According to r2SCAN, zircon-type gadolinium chromate(V) has a shear modulus of 46 GPa and a Young's modulus of 124 GPa.

According to RPBE, a (001)-oriented surface of Y8Bi5Sn3Te24 in Cm has an adsorption energy of CO by RPBE of -0.01 eV.

At the r2SCAN level, the (310) surface of ZrTi4N5 in I4/m shows a surface energy of 1.5 J/m².

According to r2SCAN+rVV10, TlScO2(OH)2 in Pm has an energy of formation of -1.8 eV per atom.